We ran r2SCAN on Cu2InAlS2Se2 (P1) and found that its formation energy from the elements is -0.73 eV per atom. When Nb2Cu3 (Immm) is calculated with vdW-DF2, the formation energy from the elements is 0.09 eV per atom. When SnGeSi<sub>2</sub>O<sub>8</sub> (C2/m, No. 12) is calculated with PBEsol, the K<sub>0</sub> is 251 GPa. We ran r2SCAN on Ca<sub>4</sub>O<sub>3</sub> (P-43m, No. 215) and found that its formation energy from the elements is -2.50 eV per atom. When Cs<sub>2</sub>AlGaF<sub>8</sub> (I4/mmm, No. 139) is calculated with r2SCAN, the electron effective mass m* is 0.56 m₀. When GeTi<sub>2</sub>SiSb<sub>2</sub> (P-4m2, No. 115) is calculated with r2SCAN, the resistivity ρ at 300 K is 24.6 μΩ·cm. We ran PBEsol+D3(BJ) on Sb3GaS3Se3 (R3) and found that its calculated electronic band gap is 0.69 eV. When Cs<sub>2</sub>KIn<sub>2</sub>I<sub>5</sub> (C2/m, No. 12) is calculated with LDA, the atomic volume is 43.8 A^3/atom. When Ta<sub>3</sub>Nb<sub>4</sub> (I4/mmm, No. 139) (-0.75% (110) biaxial strain) is calculated with HSE06, the atomic volume is 17.8 A^3/atom. When SrCuCl4 (I4/mcm) is calculated with LDA (remark: not the ground state), the magnetic moment is 0.14 μB per atom. We ran MACE-MPA-0 (machine-learned potential) on Sb<sub>2</sub>Al<sub>3</sub>As<sub>5</sub> (I-4m2, No. 119) (pressure: 3 GPa) and found that its wavenumber of the lowest-lying optical phonon at the Brillouin zone centre (negative if imaginary) is -35.48 cm^-1. We ran SevenNet-l3i5 (machine-learned potential) on Bi4As2Se3S (Cm) and found that its K<sub>0</sub> is 19 GPa.